Calculated properties

Crystal, Space group, Case, Functional, Remark, ⁶⁹Ga isotropic hyperfine coupling [MHz], Dipolar hyperfine coupling T(⁶⁹Ga) (A∥ = A_iso + 2T) [MHz]
wurtzite GaN, P63mc, "Mn on Ga's site next to a vacancy of N, charge 0, spin 5/2, about Cs symmetry, nucleus: Ga with 4 N at 1.92 to 1.96 Å, 3.29 Å from the atom with the most spin, mean of 2 alike", r2SCAN on HSE06 geometries, the isotropic part lacks core polarization; in a test radical the isotropic part was over 25% off the all-electron value, 11.8, 0.66